Simulation summary

Li3SnV4O12 [P1, No. 1] | r2SCAN+U | net spin magnetisation including spin-orbit coupling 3.00 μB per formula unit
Ba6RhS2I3 [C2/m, No. 12] | r2SCAN+rVV10 | net spin magnetisation including spin-orbit coupling 1.81 μB per formula unit